Calculated properties

Calculations on cubic Ru2Er2O7 in Fd-3m, cubic with r2SCAN yield a vibrational free energy at 50 K of 65 meV atom⁻¹, a vibrational free energy at 100 K of 64 meV atom⁻¹, a vibrational free energy at 200 K of 54 meV atom⁻¹, a vibrational free energy at 298 K of 37 meV atom⁻¹, a vibrational free energy at 600 K of -50 meV atom⁻¹ and a vibrational free energy at 1000 K of -222 meV atom⁻¹.
Calculations on tetragonal Ag5PO4Te in P4/nmm, tetragonal with r2SCAN yield a vibrational free energy at 50 K of 50 meV atom⁻¹, a vibrational free energy at 100 K of 44 meV atom⁻¹, a vibrational free energy at 200 K of 22 meV atom⁻¹, a vibrational free energy at 298 K of -9 meV atom⁻¹, a vibrational free energy at 600 K of -143 meV atom⁻¹ and a vibrational free energy at 1000 K of -376 meV atom⁻¹.
Calculations on orthorhombic Gd2NCl3 in Pbcn, orthorhombic with r2SCAN yield a vibrational free energy at 50 K of 36 meV atom⁻¹, a vibrational free energy at 100 K of 32 meV atom⁻¹, a vibrational free energy at 200 K of 13 meV atom⁻¹, a vibrational free energy at 298 K of -16 meV atom⁻¹, a vibrational free energy at 600 K of -147 meV atom⁻¹ and a vibrational free energy at 1000 K of -380 meV atom⁻¹.
With r2SCAN, we obtain for KNb(PO4)2 in C2/c a vibrational free energy at 50 K of 87 meV atom⁻¹, a vibrational free energy at 100 K of 86 meV atom⁻¹, a vibrational free energy at 200 K of 76 meV atom⁻¹, a vibrational free energy at 298 K of 61 meV atom⁻¹, a vibrational free energy at 600 K of -19 meV atom⁻¹ and a vibrational free energy at 1000 K of -176 meV atom⁻¹.
Calculations on ZrIrSb in F-43m with r2SCAN yield a vibrational free energy at 50 K of 29 meV atom⁻¹, a vibrational free energy at 100 K of 26 meV atom⁻¹, a vibrational free energy at 200 K of 7 meV atom⁻¹, a vibrational free energy at 298 K of -23 meV atom⁻¹, a vibrational free energy at 600 K of -158 meV atom⁻¹ and a vibrational free energy at 1000 K of -397 meV atom⁻¹.
Calculations on rhombohedral SrZnSe2O8 in R-3, rhombohedral with r2SCAN yield a vibrational free energy at 50 K of 69 meV atom⁻¹, a vibrational free energy at 100 K of 67 meV atom⁻¹, a vibrational free energy at 200 K of 55 meV atom⁻¹, a vibrational free energy at 298 K of 35 meV atom⁻¹, a vibrational free energy at 600 K of -60 meV atom⁻¹ and a vibrational free energy at 1000 K of -240 meV atom⁻¹.
Calculations on cubic VInF3 in Pm-3m, cubic with r2SCAN+U yield a vibrational free energy at 50 K of 35 meV atom⁻¹, a vibrational free energy at 100 K of 29 meV atom⁻¹, a vibrational free energy at 200 K of 7 meV atom⁻¹, a vibrational free energy at 298 K of -25 meV atom⁻¹, a vibrational free energy at 600 K of -164 meV atom⁻¹ and a vibrational free energy at 1000 K of -408 meV atom⁻¹.
With r2SCAN, we obtain for tetragonal Zr3PbO8 in I-42m, tetragonal a vibrational free energy at 50 K of 64 meV atom⁻¹, a vibrational free energy at 100 K of 63 meV atom⁻¹, a vibrational free energy at 200 K of 53 meV atom⁻¹, a vibrational free energy at 298 K of 36 meV atom⁻¹, a vibrational free energy at 600 K of -54 meV atom⁻¹ and a vibrational free energy at 1000 K of -228 meV atom⁻¹.
Calculations on spinel Y2CaS4 with r2SCAN+rVV10 yield a vibrational free energy at 50 K of 36 meV atom⁻¹, a vibrational free energy at 100 K of 33 meV atom⁻¹, a vibrational free energy at 200 K of 17 meV atom⁻¹, a vibrational free energy at 298 K of -10 meV atom⁻¹, a vibrational free energy at 600 K of -134 meV atom⁻¹ and a vibrational free energy at 1000 K of -357 meV atom⁻¹.
Calculations on trigonal Zn2CaP2 in P-3m1, trigonal with r2SCAN yield a vibrational free energy at 50 K of 36 meV atom⁻¹, a vibrational free energy at 100 K of 34 meV atom⁻¹, a vibrational free energy at 200 K of 18 meV atom⁻¹, a vibrational free energy at 298 K of -8 meV atom⁻¹, a vibrational free energy at 600 K of -131 meV atom⁻¹ and a vibrational free energy at 1000 K of -352 meV atom⁻¹.
Calculations on alpha-Si3N4 in P31c, trigonal with r2SCAN yield a vibrational free energy at 50 K of 116 meV atom⁻¹, a vibrational free energy at 100 K of 116 meV atom⁻¹, a vibrational free energy at 200 K of 113 meV atom⁻¹, a vibrational free energy at 298 K of 107 meV atom⁻¹, a vibrational free energy at 600 K of 60 meV atom⁻¹ and a vibrational free energy at 1000 K of -49 meV atom⁻¹.
With r2SCAN, we obtain for alpha-Cu2P2O7 in C2/c a vibrational free energy at 50 K of 90 meV atom⁻¹, a vibrational free energy at 100 K of 88 meV atom⁻¹, a vibrational free energy at 200 K of 80 meV atom⁻¹, a vibrational free energy at 298 K of 66 meV atom⁻¹, a vibrational free energy at 600 K of -11 meV atom⁻¹ and a vibrational free energy at 1000 K of -163 meV atom⁻¹.
Calculations on rhombohedral VMg2SbO6 in R3, rhombohedral with r2SCAN yield a vibrational free energy at 50 K of 73 meV atom⁻¹, a vibrational free energy at 100 K of 72 meV atom⁻¹, a vibrational free energy at 200 K of 67 meV atom⁻¹, a vibrational free energy at 298 K of 54 meV atom⁻¹, a vibrational free energy at 600 K of -18 meV atom⁻¹ and a vibrational free energy at 1000 K of -169 meV atom⁻¹.
Calculations on orthorhombic Dy2S3 in Pnma, orthorhombic with r2SCAN yield a vibrational free energy at 50 K of 35 meV atom⁻¹, a vibrational free energy at 100 K of 31 meV atom⁻¹, a vibrational free energy at 200 K of 14 meV atom⁻¹, a vibrational free energy at 298 K of -14 meV atom⁻¹, a vibrational free energy at 600 K of -141 meV atom⁻¹ and a vibrational free energy at 1000 K of -369 meV atom⁻¹.
With r2SCAN, we obtain for tetragonal ScInP2O8 in I-4m2, tetragonal a vibrational free energy at 50 K of 91 meV atom⁻¹, a vibrational free energy at 100 K of 90 meV atom⁻¹, a vibrational free energy at 200 K of 84 meV atom⁻¹, a vibrational free energy at 298 K of 71 meV atom⁻¹, a vibrational free energy at 600 K of 2 meV atom⁻¹ and a vibrational free energy at 1000 K of -142 meV atom⁻¹.
Calculations on BaSi6ON8 in Imm2 with r2SCAN yield a vibrational free energy at 50 K of 106 meV atom⁻¹, a vibrational free energy at 100 K of 105 meV atom⁻¹, a vibrational free energy at 200 K of 100 meV atom⁻¹, a vibrational free energy at 298 K of 89 meV atom⁻¹, a vibrational free energy at 600 K of 30 meV atom⁻¹ and a vibrational free energy at 1000 K of -99 meV atom⁻¹.
Calculations on trigonal Sr3P6O6N8 in P-3, trigonal with r2SCAN yield a vibrational free energy at 50 K of 99 meV atom⁻¹, a vibrational free energy at 100 K of 98 meV atom⁻¹, a vibrational free energy at 200 K of 91 meV atom⁻¹, a vibrational free energy at 298 K of 78 meV atom⁻¹, a vibrational free energy at 600 K of 8 meV atom⁻¹ and a vibrational free energy at 1000 K of -134 meV atom⁻¹.
Calculations on CsOH·3H2O in P21/c with r2SCAN+rVV10 yield a vibrational free energy at 50 K of 203 meV atom⁻¹, a vibrational free energy at 100 K of 201 meV atom⁻¹, a vibrational free energy at 200 K of 191 meV atom⁻¹, a vibrational free energy at 298 K of 176 meV atom⁻¹, a vibrational free energy at 600 K of 108 meV atom⁻¹ and a vibrational free energy at 1000 K of -20 meV atom⁻¹.
Calculations on monoclinic MnMg2N2 in C2/m, monoclinic with r2SCAN yield a vibrational free energy at 50 K of 69 meV atom⁻¹, a vibrational free energy at 100 K of 68 meV atom⁻¹, a vibrational free energy at 200 K of 61 meV atom⁻¹, a vibrational free energy at 298 K of 47 meV atom⁻¹, a vibrational free energy at 600 K of -32 meV atom⁻¹ and a vibrational free energy at 1000 K of -191 meV atom⁻¹.
Calculations on rhombohedral Bi2GeSe4 in R3m, rhombohedral with r2SCAN+rVV10 yield a vibrational free energy at 50 K of 19 meV atom⁻¹, a vibrational free energy at 100 K of 11 meV atom⁻¹, a vibrational free energy at 200 K of -17 meV atom⁻¹, a vibrational free energy at 298 K of -58 meV atom⁻¹, a vibrational free energy at 600 K of -226 meV atom⁻¹ and a vibrational free energy at 1000 K of -510 meV atom⁻¹.
With r2SCAN+rVV10, we obtain for trigonal Ca2SrAs2 in P-3m1, trigonal a vibrational free energy at 50 K of 26 meV atom⁻¹, a vibrational free energy at 100 K of 22 meV atom⁻¹, a vibrational free energy at 200 K of 0.0 meV atom⁻¹, a vibrational free energy at 298 K of -33 meV atom⁻¹, a vibrational free energy at 600 K of -178 meV atom⁻¹ and a vibrational free energy at 1000 K of -431 meV atom⁻¹.
With r2SCAN, we obtain for trigonal IrAlScO6 in P-31c, trigonal a vibrational free energy at 50 K of 77 meV atom⁻¹, a vibrational free energy at 100 K of 76 meV atom⁻¹, a vibrational free energy at 200 K of 70 meV atom⁻¹, a vibrational free energy at 298 K of 57 meV atom⁻¹, a vibrational free energy at 600 K of -15 meV atom⁻¹ and a vibrational free energy at 1000 K of -165 meV atom⁻¹.
With r2SCAN, we obtain for monoclinic BaCuSe2O6 in C2/c, monoclinic a vibrational free energy at 50 K of 61 meV atom⁻¹, a vibrational free energy at 100 K of 58 meV atom⁻¹, a vibrational free energy at 200 K of 44 meV atom⁻¹, a vibrational free energy at 298 K of 21 meV atom⁻¹, a vibrational free energy at 600 K of -84 meV atom⁻¹ and a vibrational free energy at 1000 K of -278 meV atom⁻¹.
Calculations on orthorhombic FeMn5 in Cmmm, orthorhombic with r2SCAN yield a vibrational free energy at 50 K of 35 meV atom⁻¹, a vibrational free energy at 100 K of 32 meV atom⁻¹, a vibrational free energy at 200 K of 17 meV atom⁻¹, a vibrational free energy at 298 K of -9 meV atom⁻¹, a vibrational free energy at 600 K of -131 meV atom⁻¹ and a vibrational free energy at 1000 K of -352 meV atom⁻¹.